Computed values

Crystal, Symmetry, System, Functional, Remark, Result
the second transition state in the aqueous cleavage of the Si-F bond of Si(OSiH3)3-F (a cluster model of fluorinated SiO2) by H3PO4, -, "3 further explicit waters, etchant at 1 mol/L, associative path; at this point: Si-F breaks and H transfer", B3LYP-D4/C-PCM, -, silicon–fluorine separation along the bond to the leaving group 2.096 Å; unsigned wavenumber of the imaginary mode 169 cm⁻¹
clean TiN(100) surface, -, "MoO2Cl2 adsorbed on a full inhibitor layer of 1,3-dimethylimidazol-2-ylidene (bound by IMe → C5H7N2* + ½ H2; 3.4 per nm²), less one molecule per cell,, 1.78 nm² surface unit cell, gas-phase pressure of 10 Pa", transition-state theory on optB88-vdW//r²SCAN+rVV10, not checked against measurements; its electronic state is in doubt; with estimated vibrations, "log10 of the equilibrium site occupancy (fraction of sites) by the intact molecule at 400 °C, neglecting reactions 0.0"
gaseous ZnMe(CF3), -, name: methyl(trifluoromethyl)zinc, binary-encounter-Bethe (BEB) theory on Hartree-Fock orbitals with an ωB97M-V threshold, not checked against measurements, electron collisional ionisation rate coefficient in a Maxwellian plasma with kT_e = 2 eV 1e-16 m³/s; electron collisional ionisation rate coefficient in a Maxwellian plasma with kT_e = 3 eV 9.5e-16 m³/s; electron collisional ionisation rate coefficient in a Maxwellian plasma with kT_e = 5 eV 7.5e-15 m³/s; electron collisional ionisation rate coefficient in a Maxwellian plasma with kT_e = 10 eV 4.8e-14 m³/s
a-HfO2 with an OH site density of 6.7 sites/nm², -, "reaction toluidine → toluidine* (which only swaps a proton with the surface; toluidine = p-toluidine), 1.19 nm² surface unit cell, gas-phase pressure of 10 Pa", transition-state theory on HSE06-D3(BJ)//r²SCAN+rVV10, "r2SCAN+rVV10 missed its lab check on sticking probabilities; one patch of a glass that a learned potential made; other bonds change too; the step only swaps a proton, and leaves the molecule whole", "lg(k_rev/s⁻¹), T = 250 °C 1.9"
amorphous InGaZnO4 (cooled at 270 K/ps), -, "Zn atom (bonded to 4 O; 3.99 Å from the defect) at an O vacancy holding two H (charge 0; as two H on metals; the missing O was bonded to 1 In, 1 Ga and 2 Zn; nearest metals Ga at 1.9 Å, Zn at 2.1 Å, Zn at 3.1 Å, In at 3.3 Å and In at 3.4 Å)", DFT-r2SCAN, such values missed their lab check; a learned potential made the glass; includes a lasting rearrangement of the glass, nuclear quadrupole coupling constant C_Q of ⁶⁷Zn -15.2 MHz; EFG asymmetry parameter η 0.87
amorphous In-Zn-O with In:Zn = 1:1, -, "In atom (bonded to 5 O at 2.08 to 2.24 Å), non-defective cell, melt-quench realization 3", LAK on r²SCAN geometries, "such values missed their lab check, which had only other elements; a learned potential made the glass", ¹¹⁵In quadrupolar coupling constant C_Q 292 MHz
ruthenium aluminide, "Pm-3m, no. 221", "pulled along [100] under a steady isostatic pressure of 8 GPa, otherwise free to deform, stress and strain zeroed after pressurization", DFT-r2SCAN, -, separation of the neighboring ruthenium atoms pulled apart most under tensile loading to 12.5% strain 3.316 Å; separation of the neighboring ruthenium atoms pulled apart most under tensile loading to 15% strain 3.390 Å; separation of the neighboring ruthenium atoms pulled apart most under tensile loading to 16.3% strain 3.429 Å; separation of the neighboring ruthenium atoms pulled apart most under tensile loading to 17.5% strain 3.464 Å; separation of the neighboring ruthenium atoms pulled apart most under tensile loading to 18.1% strain 3.482 Å; separation of the neighboring ruthenium atoms pulled apart most under tensile loading to 18.8% strain 3.500 Å
solid Si2H6S (SMILES [SiH3]S[SiH3]), -, "molecular crystal, space group Pbcn, 8 formula units per primitive cell", r²SCAN+rVV10//rev-vdW-DF2, the same calculation in rev-vdW-DF2 missed its lab check on differences between like compounds, E_sub (no ZPE or thermal corrections) 52.0 kJ mol⁻¹; molar sublimation enthalpy Δ_subH_m(298 K) 46.5 kJ mol⁻¹